Computed values

PBEsol predicts that VCd3Ga3 (space group R-3m) has an elastic stiffness coefficient c33 of 151.1 GPa, an elastic stiffness coefficient c44 of 36.79 GPa, a highest zone-center phonon frequency of the computed cell of 250.7 1/cm, a Poisson's ratio (Voigt–Reuss–Hill average) of 0.269, a longitudinal sound speed in the polycrystalline material of 4.459 km/s and an isotropic aggregate V_S of 2.508 km/s.

r2SCAN predicts that hexagonal CoCuSn₂ (space group P6̄m2, no. 187) has an elastic stiffness coefficient c33 of 177.2 GPa, an elastic stiffness coefficient c44 of 71.14 GPa, a Poisson's ratio (Voigt–Reuss–Hill average) of 0.311, a longitudinal sound speed in the polycrystalline material of 4.556 km/s, an isotropic aggregate V_S of 2.386 km/s and a Debye temperature derived from elastic moduli of 305.7 K.